- wurtzite AlN (space group P63mc), Hf on Al's site next to interstitial N, charge -2, Cs symmetry: PBEsol at r²SCAN's lattice average N–Al bond length (3 bonds of the defect N, 72-site supercell, single k-point) 1.980 Å
- monoclinic HfO2 (space group P21/c), W on Hf's site, net spin 2 μB at charge 0 and 3 μB at charge -1: HISS (remark: a lower electronic state was found; the host also self-traps holes; such values missed their lab check) vertical emission energy for radiative hole capture at charge state -1 4.02 eV
- reaction VO(NH2)3(g) → V(NH2)3(g) + O(g): ωB97M-V//ωB97X-D3(BJ) (remark: not checked against measurements; unsure, as CCSD(T) disagrees) dissociation energy at 0 K 5.90 eV
- bare Mo(110), surface Mo atom (bonded to H and 10 Mo, and to C of the adsorbate; level with the adsorbate-free surface's top heavy atom) beside the adsorbed product of the step ZnEt* → Zn* + Et* (earlier: ZnEt2 dissociates at its bond to Et), coverage 0.89 per nm²: r²SCAN on r²SCAN+rVV10 geometries (remark: the product may have lower forms) Bader atomic charge q(Mo) in the electronic ground state 0.12 e, Bader charge of Mo with the core hole (hole charge included) -0.32 e
- (110) slab in vacuum with 10 cation layers cleaved from bulk rock-salt MgO (space group Fm-3m), 2×2 cell, with 1 H2O taken up on each face per 50 Å² cell: one-shot HSE06 on r²SCAN+rVV10 orbitals and geometries (remark: not checked against measurements; sensitive to the arrangement of H; the k-mesh can miss a band edge) mean ionization potential (IP) of the top and bottom surfaces 5.75 eV, electron affinity χ (two-surface average) 1.69 eV, calculated band gap Eg (counting any surface states) 4.1 eV
- gas-phase reaction W(CO)3 → W(CO)2 + CO: ωB97M-V//PBE0-D3(BJ) (remark: this method missed its lab check) bond dissociation enthalpy at 298 K 245.5 kJ/mol, Gibbs energy change on reaction at 298 K and 1 bar 195 kJ/mol, Gibbs energy change on reaction at 500 K and 1 bar 159 kJ/mol, Gibbs energy change on reaction at 700 K and 1 bar 124 kJ/mol
- the 180° domain wall on (21-30) in wurtzite BeO, an IDB* with a kink every 2½ cells, whose step moves those kinks, at -4% biaxial strain across the polar axis: HSE06 on r²SCAN+rVV10 geometries (remark: not checked against measurements) domain wall energy 278.8 mJ/m², DW migration barrier (whole wall, one step) 253.9 mJ/m²
- monoclinic (P21/c) ZrO2 with Cr on 12.5% of the cation sites and compensating vacancies on 3.12% of the O sites, stress-free, one quasi-random Zr28Cr4O62 cell: DFT-LDA (remark: not checked against measurements) shortest lattice parameter of the pseudocubic cell 5.029 Å, middle pseudocubic lattice parameter 5.157 Å, largest of the three pseudocubic cell lengths 5.171 Å
- 4H-SiC (space group No. 186), Fe_i, net spin 0 μB at charge +2 and 1 μB at charge +1, in a metastable form at charge +1: HSE06 + one-dimensional multiphonon theory (remark: a lower electronic state was found; from an extrapolated curve; other routes probably dominate; such values missed their lab check badly, and real capture can be far faster) direct MPE electron capture cross section at 300 K (initial charge +2) 3.7e-21 cm², direct MPE electron capture cross section at 150 K (initial charge +2) 3.6e-21 cm², direct MPE electron capture cross section at 450 K (initial charge +2) 8.8e-21 cm², Cn (300 K, direct multiphonon capture, defect charge q = +2 before capture) 7.4e-14 cm³/s, Ea of the electron capture cross section around 300 K, defect initially in charge state +2 0.03 eV
- bcc Mo(110) / 3 atomic planes of Ta-terminated rock-salt TaN(111) / bcc W(110) junction, listed from the bottom up, matched at 6:5:6 surface cells, strained by up to 1.1%, each crystal's close-packed rows turned from the last one's by 19° then 19°: r²SCAN (remark: an idealized interface) interlayer distance from the underlying Mo to the TaN 2.40 Å, minimum Mo-N distance at the interface between the lower Mo and the TaN 3.67 Å, minimum Mo-Ta distance at the interface between the lower Mo and the TaN 2.62 Å
- sinoite (Si2ON2), vanadium substitutional on Si: r²SCAN with HSE06 band edges (remark: such peaks were too low in GaN; this method missed its lab check on levels) PL peak position for radiative hole capture by the -1 charge state 2.78 eV
- Al-rich antiphase boundary on (1 0 0) with displacement vector 1/2[1 -1 0] in L12 Al3Sc: r²SCAN + Landauer transport (remark: this method missed its lab check on pure metals' clean boundaries) area-normalized resistance 1.39 fΩ m², average probability of electron reflection 44.7 %, G/A (Landauer) 0.3214 ×10¹⁵ S/m²